First-principles data

formula & space group & lab value & theory & formation energy [eV atom⁻¹] \\
\hline
GeO2 & Pa-3 & GeO2 (hexagonal, P3121): formation enthalpy -1.904 eV/atom (298 K) & HSE06 & -1.45 \\
Fe5Si2P & I4/mcm & - & r²SCAN & -0.12 \\
BiCuF6 & R-3 & - & r²SCAN & -2.11 \\
Cs8Co2S5Cl3 & Cm & - & r²SCAN+rVV10 & -1.42 \\